Computed values

crystal; space group; method; volume [Å³/atom]
In2GaAlO6; No. 146; r²SCAN+rVV10; 10.5